At the PBEsol ΔSCF on r2SCAN+rVV10 geometries level, a C atom (bonded to 3 H and Hf) of intact adsorbed Hf(MeCp)2Me(OMe) on OH-terminated m-HfO<sub>2</sub>(-111) (terminal OH: 2.3 nm⁻², bridging OH: 2.3 nm⁻²) (adsorbate coverage of 0.76 per nm²) (remark: its lab check passed, but had no case like this) shows a core-level C 1s binding energy (from the vacuum level of the adsorbate-free surface, calibrated to one measured line) of 287.74 eV.
At the r2SCAN level, As on Si's site next to Zr on Si's site in alpha-quartz SiO2 (space group P3221) (charge +1) (remark: such values missed their lab check) shows an initial-state Si 2p binding-energy shift from the perfect crystal (one atom 4.3 Å from the defect's centre) of 0.39 eV, an initial-state Si 2p binding-energy shift from the perfect crystal (one atom 4.6 Å from the defect's centre) of 1.12 eV and an initial-state O 1s binding-energy shift from the perfect crystal (one atom 5.0 Å from the defect's centre) of 0.83 eV.
According to rev-vdW-DF2, the band of the rock of SiH3 bonded to Ge (2 modes per cell) at the reacting site after the step Si2H6(g) → SiH3* + SiH3* (at the two atoms of one dimer (bare Si and bare Ge)) on Si(001)-(2×1):H surface (termination intact outside the sites involved) (2.4 nm² supercell) (remark: the product may have lower forms) has a harmonic wavenumber (intensity-weighted mean) of 485 cm-1.
According to rev-vdW-DF2, the reaction Al(C2H5)3* → Al(C2H5)2* + C2H5* on Al-terminated RuAl(100) precovered with 1.9 tmm per nm² (1.07 nm² cell, tmm: trimethylenemethane) (remark: the barrier may be too high, as the path starts above the reactants' lowest state) has a Al-C distance in the transition state (breaking bond) of 2.56 Å, a magnitude of the transition state's imaginary frequency (rigid slab) of 15 cm-1, a net Bader charge on the adsorbate in the transition state of -0.70 e and a zero-point correction to the forward barrier of -0.03 eV.
According to r2SCAN+rVV10//rev-vdW-DF2, the elementary step RuO(CH<sub>3</sub>)F<sub>3</sub>* + H* → RuOF<sub>3</sub>* + CH<sub>4</sub>* on Ru(0001) (remark: the same calculation in rev-vdW-DF2 missed its lab check; a much lower path may exist; the saddle is mainly another motion than the bond's breaking) has an activation barrier from the separately adsorbed reactants of 1.30 eV.
At the r2SCAN+rVV10//rev-vdW-DF2 level, CH<sub>3</sub>CH<sub>2</sub>CH<sub>2</sub>(ads) → CH<sub>3</sub>CHCH<sub>2</sub>(ads) + H(ads) on RhAl(110) with mixed Al/Rh termination (remark: not checked against measurements) shows a reaction energy (each species adsorbed separately) of -0.52 eV.
At the LAK on r2SCAN geometries level, an O atom (bonded to 3 In and 1 Zn; 2.83 Å from the defect) at an O vacancy holding one H (charge +1; as H on metal; the missing O was bonded to 2 In and 2 Zn; nearest metals Zn at 1.9 Å, In at 2.0 Å, In at 2.4 Å, Zn at 2.5 Å and Zn at 3.8 Å) in amorphous-phase InGaZnO<sub>4</sub> (remark: such values missed their lab check; a learned potential made the glass; the sign means little, as η is near 1) shows a quadrupole coupling C_Q of ¹⁷O of 2.71 MHz.
According to vdW-DF2, HBr adsorbed on the clean Cu(111) surface (molecular adsorption, coverage 1.14 nm⁻²) (remark: the same calculation in r2SCAN+rVV10 missed its lab check; at best metastable, as a reacted form is lower in r2SCAN+rVV10) has an adsorption energy (negative if bound) of -0.20 eV.
At the rev-vdW-DF2 on r2SCAN+rVV10 geometries level, the reaction Si-N + NH3 → Si-NH2 + H-N of one molecule with one Si-N bond in hydrogenated amorphous silicon carbonitride (a-SiCN:H, 21 at.% H, Si<sub>46</sub>N<sub>32</sub>C<sub>26</sub>H<sub>28</sub> cell) (minimum over the sampled bonds of this type) (remark: barely checked against measurements; the glass is a bond-switching model; this glass's gap and easiest reactions may be those of defects; probably about 0.2 eV too low, to judge by coupled cluster on molecules; the molecule may have easier ways to react) shows a transition-state energy (relative to the free gas and the empty glass) of 0.06 eV.
At the optB88-vdW//rev-vdW-DF2 level, SiH<sub>2</sub>F<sub>2</sub>* on Si-terminated TiSi<sub>2</sub>(021) (C49 phase, cell with a < c < b) (remark: the same calculation in rev-vdW-DF2 missed its lab check; some starts fell apart, so it may be short-lived) shows an adsorption energy (negative if bound) of -0.22 eV and a formation energy (against HF(g), SiH4(g) and H2(g)) of -2.80 eV.
At the r2SCAN level, InP (F-43m) with Ge on 3.12% of the P sites (6.1×10²⁰ cm⁻³) (periodic array of neutral dopants, at the undoped r2SCAN+rVV10 lattice, no spin-orbit coupling) (remark: not checked against measurements) shows a band velocity relative to the undoped band's (corrected for the array's band folding, at the Fermi surface) of 1, a spectral weight kept by the unfolded band (at the Fermi surface) of 70 %, a share of the band on Ge (at the Fermi surface) of 12 % and a share of the band on the replaced atom before doping (at the Fermi surface) of 2.3 %.
At the ωB97M-V/C-PCM//B3LYP-D4 level, the aqueous reaction HF + Si(NH2)3(CH2SiH3) → SiH3(CH3) + SiF(NH2)3 (undissociated molecules at 1 mol/L in pure water, no explicit solvent) (remark: checked against only a few measurements) shows a Gibbs energy of reaction at 25 °C of -149.8 kJ/mol.
At the LAK on r2SCAN geometries level, an O atom (bonded to 1 Ga and 2 Zn; 3.03 Å from the defect) at an O vacancy (charge 0; the missing O was bonded to 4 Zn; nearest metals Zn at 1.6 Å, Zn at 1.7 Å, Zn at 1.7 Å, Zn at 1.9 Å and Zn at 3.7 Å) in amorphous Ga-Zn oxide (Ga:Zn = 1:5) (remark: such values missed their lab check; a learned potential made the glass) shows a quadrupole coupling C_Q of ¹⁷O of 3.16 MHz.
At the RPBE//rev-vdW-DF2 level, the (021) facet of ZrSi<sub>2</sub> (zirconium disilicide) (space group Cmcm) (outer planes as cut: Zr/Zr/Si/Si at depths of 0.0/0.3/0.9/1.3 Å, axes: 3.7 × 14.8 × 3.7 Å) (remark: not checked against measurements) shows a surface energy (at mid-range chemical potentials) of 2.27 J/m2.
At the r2SCAN ΔSCF level, the (C<sub>O</sub>–Ga<sub>Al</sub>) defect complex in α-aluminium oxide (charge -2, atom: Al with 3 O at 1.77 to 1.84 Å and 1 C at 1.99 Å, part of the defect) (remark: such values missed their lab check, which had only other elements) shows a core-level Al 2p binding-energy shift (relative to the perfect crystal) of -1.47 eV, an initial-state part of the Al 2p shift (relative to the perfect crystal) of -1.24 eV and a final-state (screening) part of the Al 2p shift (relative to the perfect crystal) of -0.23 eV.
According to LAK + Boltzmann transport with a constant mean free path, Lu<sub>5</sub>NiPb<sub>3</sub> (space group P6<sub>3</sub>/mcm) (at the r2SCAN equilibrium geometry) (remark: the same calculation in r2SCAN missed its lab check) has an apparent carrier density from the size of the mean Hall coefficient at 295 K of 1.05 ×10²² cm⁻³ and a Hall mobility at 295 K per nm of mean free path of 2.56 cm²/(V s).
At the transition-state theory on PBE0-D3(BJ) level, the gas-phase reaction Hf(OEt)4 + H2S → Hf(OEt)3(SH) + EtOH (remark: not checked against measurements; the saddle lies below the separated products; the barrier from the reactants' complex may be much higher) shows a log10 of the rate per molecule in s⁻¹ under 100 Pa of the co-reactant (200 °C) of 0.8, a log10 of the rate per molecule in s⁻¹ under 100 Pa of the co-reactant (300 °C) of 0.8 and a log10 of the rate per molecule in s⁻¹ under 100 Pa of the co-reactant (400 °C) of 0.9.
According to r2SCAN, the fcc Rh(111)–C40 NbSi<sub>2</sub>(0001) contact (stack given from the bottom up, 3/1 in-plane cell matching, maximum strain 1.5%, parallel close-packed rows) (remark: this method missed its lab check; an idealized interface; it has moments that may be an artifact) has a work of adhesion (between the lower Rh and the upper NbSi2) of 5.05 J/m².
According to r2SCAN ΔSCF, a Zn atom (with a share of the trapped electrons; neighbours O at 2.01, 2.05 and 2.05 Å; nearest metal Zn at 2.45 Å; 4.82 Å from the defect) at interstitial H (charge -1; as a hydroxyl; nearest metals Zn at 2.3 Å, Zn at 2.5 Å, Zn at 2.6 Å, In at 2.7 Å and Zn at 3.0 Å) in amorphous In-Zn mixed oxide with a molar In-to-Zn ratio of 1:3 (remark: not checked against measurements; a learned potential made the glass; it may ionize in a larger cell; metals trap two of the electrons, and in HSE06 such forms are almost never as stable as charge +1; without the cell's charged background, about 0.2 eV higher per unit of positive charge) has a core-level Zn 2p binding-energy shift (relative to its element's mean in the defect-free film) of -0.48 eV.
At the a collision-limit estimate on ωB97M(2)//PBE0-D3(BJ) level, the gas-phase reaction Y(nPr)3 → Y(nPr)2 + nPr (remark: not checked against measurements) shows a log10 of an upper bound on the high-pressure rate constant in s⁻¹ (200 °C) of -9.9, a log10 of an upper bound on the high-pressure rate constant in s⁻¹ (300 °C) of -4.6 and a log10 of an upper bound on the high-pressure rate constant in s⁻¹ (400 °C) of -0.9.
According to DD-PBE0 on HSE06 geometries, the (F<sub>C</sub>–P<sub>Si</sub>) defect complex in 4H-carborundum (4H host, Si-sublattice h site and C-sublattice k site, +1 charge state, spin-1/2, near-C1 symmetry) has a net spin on all the C atoms of 0.22 electrons, a net spin on all the F atoms of 0.07 electrons, a net spin on all the P atoms of 0.09 electrons and a net spin on all the Si atoms of 0.62 electrons.
At the RPBE//r2SCAN+rVV10 level, the reaction O-H* + O-Hf(NMe2)3* → (O)2Hf(NMe2)2* + HNMe2 (later ligand exchange; following O-H* + Hf(NMe2)4 → O-Hf(NMe2)3* + HNMe2; the grafted Hf is bonded to one O and two OH of the surface) on hydroxylated hexagonal La2O3(0001), with 10.0 OH per nm² (1.20 nm² cell) (remark: not checked against measurements) shows a reaction energy (to the separated products) of -0.93 eV, a reaction energy (to the adsorbed products, before desorption) of -0.63 eV and a desorption energy of the gaseous product of -0.30 eV.
According to harmonic transition-state theory on r2SCAN+rVV10//rev-vdW-DF2, C<sub>2</sub>H<sub>5</sub>_ad → C<sub>2</sub>H<sub>4</sub>_ad + H_ad on PtSi (011) (Si-terminated, axes b < a < c) (remark: the same calculation in rev-vdW-DF2 missed its lab check on barriers) has a log10 of the forward rate constant in s⁻¹ (200 °C) of -2.9, a log10 of the forward rate constant in s⁻¹ (300 °C) of -0.1, a log10 of the forward rate constant in s⁻¹ (400 °C) of 1.9 and a log10 of the backward rate constant in s⁻¹ (300 °C, per site at unit coverages) of -2.6.
According to RPBE//rev-vdW-DF2, the reaction Co(CH2CHCH2)(CO)3(g) + 2 SiH4(g) → CoSi2(s) + 3/2 C2H2(g) + 3 CO(g) + 5 H2(g) (remark: this method missed its lab check, putting depositions too far uphill) has an electronic reaction energy of 4.08 eV, a reaction free energy with each gas at 1 bar (200 °C) of -0.47 eV, a reaction free energy with each gas at 1 bar (300 °C) of -1.29 eV and a reaction free energy with each gas at 1 bar (400 °C) of -2.13 eV.